Within HSE06 ΔSCF, a Si atom (bonded to 1 P at 2.30 Å and 3 Si at 2.36 to 2.41 Å; bonded to the added P; 2.1 Å into the Si from the interface) at a Si dangling bond (backed by three Si, a centre of the Pb family) with P in place of the Si (charge 0; 0.8 Å into the Si from the interface) in a stack of (001)Si/SiO₂ structure (model no. 3) (remark: atoms' shifts narrowly missed their lab check; one small model of the interface; the frozen core made Si's shifts 12% too large in test molecules) is found to have a Si 2p CLS vs. the same atom with the defect absent of 0.37 eV. A Si atom (bonded to 2 O at 1.61 to 1.65 Å and 2 C at 1.89 to 2.10 Å; 1.4 Å from the defect's centre; 0.5 Å into the amorphous SiO2 from the interface) at an O vacancy (charge 0; 0.6 Å into the amorphous SiO2 from the interface) in a stack of SiO2 on 4H-SiC(11-20) was studied in PBEsol ΔSCF on HSE06 geometries (remark: atoms' shifts narrowly missed their lab check; one small model of the interface; the frozen core made Si's shifts 12% too large in test molecules; includes this model's interface dipole), where its Si 2p CLS vs. the mean BE inside defect-free 4H-SiC equals 1.57 eV, its Si 2p initial-state shift with respect to the average binding energy in the interior of the 4H-SiC without the defect equals 1.19 eV and its Si 2p binding energy shift due to final-state effects, relative to the average inside the 4H-SiC with the defect absent equals 0.38 eV.